First-principles data

Within r2SCAN on HSE06 geometries, the (Ti_Hf + V_O) complex in ferroelectric orthorhombic HfO₂ (charge -2, spin 1, on the O site with 4 Hf at a mean 2.18 Å, about C1 symmetry, nucleus: O with 3 Hf at 2.02 to 2.15 Å, 3.5 Å from the atom with the most spin) (remark: the electron may be partly the host's own) is found to have a C_Q(¹⁷O) of 1.54 MHz and a site spin magnetisation (Voronoi-cell integration) of 0.024 electrons.